With DFT-r2SCAN, we obtain for CsNaO (space group P4/nmm) a computed smallest direct gap of 2.45 eV.

Calculations on monoclinic Li<sub>2</sub>CoF<sub>5</sub> (space group C2/c) with r²SCAN+U yield a cell volume per atom of 10.2 Å³/atom.

Calculations on Mn4SnSe2 (space group I4/mmm) with DFT-r2SCAN yield a cell volume per atom of 23.1 Å³/atom.

Calculations on rhombohedral BaPa<sub>2</sub>O<sub>6</sub> (space group R32) with DFT-HSE06 yield a computed smallest direct gap of 4.97 eV.

Calculations on orthorhombic manganese gallium oxide (space group Imma) with r²SCAN+U yield a crystallographic density D<sub>x</sub> of 5.74 g/cm³ and a formation energy ΔE<sub>cp</sub> relative to the most competing phases of 66 meV/atom.

With DFT-r2SCAN, we obtain for tetragonal ScTa<sub>2</sub>Au<sub>2</sub> (space group I4/mmm) a cell volume per atom of 18.6 Å³/atom.

With r²SCAN+rVV10, we obtain for UMn6Sn6 (space group P6/mmm) a largest atomic magnetic moment of 3.68 μB, a spontaneous magnetization of 0.81 T, an abs(P(E<sub>F</sub>)) of 43 % and a min(E<sub>non</sub>-FM) − E<sub>FM</sub> of -62 meV per magnetic atom.

Calculations on tetragonal CsSr<sub>2</sub>TaNb<sub>2</sub>O<sub>8</sub>S<sub>2</sub> (space group P4/mmm) with DFT-PBE yield a crystallographic density D<sub>x</sub> of 5.20 g/cm³, a formation energy ΔE<sub>cp</sub> relative to the most competing phases of 58 meV/atom and a cohesive energy (E<sub>coh</sub>) of 6.10 eV per atom.

Calculations on orthorhombic PbV<sub>3</sub>O<sub>6</sub>(PO<sub>4</sub>) (space group Pna2<sub>1</sub>) with r²SCAN+U yield a formation energy of -2.33 eV per atom.

Calculations on tetragonal Mn<sub>2</sub>PdRhTe<sub>2</sub> (space group P-4m2) with DFT-r2SCAN yield a largest atomic magnetic moment of 4.22 μB, a spontaneous magnetization of 0.88 T, an abs(P(E<sub>F</sub>)) of 66 % and a min(E<sub>non</sub>-FM) − E<sub>FM</sub> of 26 meV per magnetic atom.

With DFT-HSE06, we obtain for beta-manganese(IV) oxide (space group P4<sub>2</sub>/mnm) a spin-alignment-induced bandgap narrowing in HSE06 of 0.84 eV and an E<sub>g</sub> (HSE06, FM) of 0.92 eV.

Calculations on orthorhombic sodium ozonide (space group Imm2) with DFT-PBE yield a formation energy of -0.59 eV per atom.

Calculations on Rb2RhF6 (space group P-3m1) with DFT-r2SCAN yield a cell volume per atom of 16.1 Å³/atom.

Calculations on tetragonal K<sub>2</sub>CuMnF<sub>8</sub> (space group P4/m) with DFT-r2SCAN yield a crystallographic density D<sub>x</sub> of 3.39 g/cm³, a formation energy ΔE<sub>cp</sub> relative to the most competing phases of 64 meV/atom and a cohesive energy (E<sub>coh</sub>) of 3.97 eV per atom.

With r²SCAN+rVV10, we obtain for Cs4Rb2Br3Cl3 (space group I4/mmm) a formation energy of -2.17 eV per atom.

With DFT-r2SCAN, we obtain for rhombohedral NaMgCd<sub>3</sub>P<sub>3</sub> (space group R3m) a cell volume per atom of 22.4 Å³/atom.